Compound  Case  Method  Remark  Result
reaction Rh(acac)(CO)2(g) + 3 O2(g) → Rh(s) + 3 CO2(g) + 4 CO(g) + 7/2 H2(g)  acac: acetylacetonate  ωB97M-V with measured sublimation enthalpies  this method missed its lab check  enthalpy of reaction at 298 K -10.05 eV
gaseous RuCpH(CO)2⁻  doublet, anion of: dicarbonyl(cyclopentadienyl)hydridoruthenium  ωB97X-D3(BJ)  the ion is at best metastable  length of the shortest bond between central Ru and ligand C 1.822 Å; longest Ru(center)–C(ligand) distance 2.653 Å; ruthenium–hydrogen distance (centre to ligand) 1.583 Å; C–Ru–C valence angle 98 °; minimum C–Ru–Cp angle 124 °; maximum C–Ru–Cp_cent angle 129 °
wurtzite GaN doped with 8.33% Lu on the cation sites  +1% biaxially strained (0001) film, disorder represented by a single Ga<sub>44</sub>Lu<sub>4</sub>N<sub>48</sub> SQS, concerted polarization flip through the flat-layered hexagonal structure  PBEsol  the same calculation in r2SCAN+rVV10 missed its lab check; real films switch at far lower fields  intrinsic coercive field from the maximum slope of the switching path, forward 35.8 MV/cm; ideal coercive field from the steepest point of the switching energy profile, backward 35.8 MV/cm
single-layer InSe covered by an antiparallel CdBr<sub>2</sub> monolayer in the AbbA BaC arrangement  site order bottom to top, uppercase = anion, coherently strained layers  optB86b-vdW  not checked against measurements  VBM energy with the top-side vacuum level set to zero -6.075 eV; CB edge position vs. top vacuum level -4.565 eV
a-Al<sub>2</sub>O<sub>3</sub> slab with 7.2 surface OH per nm²  reaction Mo(CO)6 → Mo(CO)5* + CO at a full inhibitor layer of methanethiol (bound by MeSH + OH* → CH3S* + H2O; 4.5 per nm²), less one molecule per cell,, lateral cell area: 1.11 nm²  r2SCAN+rVV10  not checked against measurements; one patch of a glass that a learned potential made; the slab has a lower form  overall reaction energy, separated reactants to separated products 0.75 eV
wurtzite AlN co-doped with Mg (25% of cation sites) and V (12.5% of cation sites)  cell and ions relaxed to zero stress, single Al<sub>30</sub>Mg<sub>12</sub>V<sub>6</sub>N<sub>48</sub> SQS cell  LDA  the gap is narrow, which makes responses unsure  longitudinal sound velocity v<sub>33</sub>^D 8.91 km/s
surface reaction Ti(NH<sub>3</sub>)Cl<sub>3</sub>_ads → TiCl<sub>3</sub>_ads + NH<sub>3</sub>_ads at the N/Ti-terminated (100) surface of TiN  -  optB88-vdW//rev-vdW-DF2  the same calculation in rev-vdW-DF2 missed its lab check  activation energy from the adsorbed reactant 0.74 eV
Si-H/NH-terminated β-Si<sub>3</sub>N<sub>4</sub>(0001) (6.0 and 6.0 nm⁻², respectively)  reaction N-H* + HfCl4 → N-HfCl3* + HCl, lateral cell area: 1.50 nm²  r2SCAN+rVV10  -  length of the new Hf-N bond in the product 2.03 Å